Simulation summary

With PET-MAD-S 1.6 (machine-learned potential), we obtain for AuBaPSr (space group F-43m) a longitudinal wave velocity of the polycrystalline aggregate of 3.394 km/s, a S-wave velocity of the polycrystalline material of 1.891 km/s and a θD from elastic constants of 205.3 K.
With AK13, we obtain for 2H-SiC (space group P63mc) (+1.5% shear strain between [1-100] and [0001]) a computed Eg (direct) of 4.887 eV. In experiments on unstrained SiC (3C, F-43m), the smallest direct gap is 6.0 eV (298 K).
Calculations on Mg2STe (space group P3m1) with PET-OMAD-S (machine-learned potential) yield a V/N of 27.5 Å³ per atom.
Calculations on AgHg2GaTe4 (space group I-42m) (+2.4% biaxial strain in the (001) plane) with BEEF-vdW yield a lowest zone-center optical phonon frequency (negative if imaginary) of 18.40 1/cm.